[r²SCAN+D3(BJ)] Ga2SSe (No. 8): calculated density = 4.511 g cm⁻³, nearest-neighbor distance averaged over all atoms = 2.361 angstrom, unit-cell parameter a = 15.96 angstrom, b-axis lattice constant = 3.670 angstrom, lattice parameter c = 6.342 angstrom, β (conventional cell) = 96.88 degrees
[DFT-r2SCAN] Ge3PbSi2 (No. 20): calculated density = 5.518 g cm⁻³, nearest-neighbor distance averaged over all atoms = 2.455 angstrom, unit-cell parameter a = 5.805 angstrom, b-axis lattice constant = 17.28 angstrom, lattice parameter c = 5.776 angstrom, mean Pb–neighbor distance (4 nearest neighbors) = 2.676 angstrom
[DFT-r2SCAN] MnPdCo6 (P-6m2): calculated density = 9.075 g cm⁻³, nearest-neighbor distance averaged over all atoms = 2.493 angstrom, unit-cell parameter a = 5.089 angstrom, lattice parameter c = 4.200 angstrom, mean Co–neighbor distance (12 nearest neighbors) = 2.550 angstrom
[DFT-PBEsol] Co5GaC2 (Immm) (remark: not the ground state): calculated density = 8.638 g cm⁻³, nearest-neighbor distance averaged over all atoms = 2.007 angstrom, unit-cell parameter a = 2.833 angstrom, b-axis lattice constant = 4.951 angstrom, lattice parameter c = 10.65 angstrom, mean C–neighbor distance (7 nearest neighbors) = 1.961 angstrom
[DFT-r2SCAN] Hf3Pd2Si4 (No. 12): calculated density = 9.805 g cm⁻³, nearest-neighbor distance averaged over all atoms = 2.478 angstrom, unit-cell parameter a = 10.05 angstrom, b-axis lattice constant = 3.972 angstrom, lattice parameter c = 7.823 angstrom, β (conventional cell) = 111.0 degrees
[DFT-HSE06] Nb4Co4Si3Ge (P-43m): calculated density = 7.308 g cm⁻³, nearest-neighbor distance averaged over all atoms = 2.408 angstrom, unit-cell parameter a = 5.579 angstrom, mean Ge–neighbor distance (4 nearest neighbors) = 2.438 angstrom, mean Si–neighbor distance (4 nearest neighbors) = 2.408 angstrom
[DFT-HSE06] Al4GaLa3O12 (No. 8): calculated density = 4.911 g cm⁻³, nearest-neighbor distance averaged over all atoms = 1.889 angstrom, unit-cell parameter a = 11.12 angstrom, b-axis lattice constant = 7.395 angstrom, lattice parameter c = 7.238 angstrom, β (conventional cell) = 116.7 degrees
[DFT-r2SCAN] Al4Rh2Ru4TaTi (No. 107): calculated density = 9.366 g cm⁻³, nearest-neighbor distance averaged over all atoms = 2.597 angstrom, unit-cell parameter a = 4.321 angstrom, lattice parameter c = 17.98 angstrom, mean Ti–neighbor distance (14 nearest neighbors) = 2.826 angstrom, mean Ta–neighbor distance (14 nearest neighbors) = 2.828 angstrom
[DFT-r2SCAN] Pb3ZnZr5 (No. 193): calculated density = 9.562 g cm⁻³, nearest-neighbor distance averaged over all atoms = 2.879 angstrom, unit-cell parameter a = 8.774 angstrom, lattice parameter c = 5.955 angstrom, mean Zn–neighbor distance (8 nearest neighbors) = 2.802 angstrom
[DFT-r2SCAN] Ag3CuLaSi2 (No. 6): calculated density = 7.567 g cm⁻³, nearest-neighbor distance averaged over all atoms = 2.592 angstrom, mean Ag–neighbor distance (2 nearest neighbors) = 2.565 angstrom, mean Cu–neighbor distance (2 nearest neighbors) = 2.431 angstrom
[DFT-PBEsol] AsNaPb2RbSb (No. 8): calculated density = 5.940 g cm⁻³, nearest-neighbor distance averaged over all atoms = 2.967 angstrom, unit-cell parameter a = 25.07 angstrom, b-axis lattice constant = 4.412 angstrom, lattice parameter c = 7.625 angstrom, β (conventional cell) = 107.5 degrees
[DFT-HSE06] HfSe4Sr2 (No. 11): calculated density = 5.123 g cm⁻³, nearest-neighbor distance averaged over all atoms = 2.662 angstrom, unit-cell parameter a = 7.272 angstrom, b-axis lattice constant = 7.275 angstrom, lattice parameter c = 8.615 angstrom, β (conventional cell) = 107.8 degrees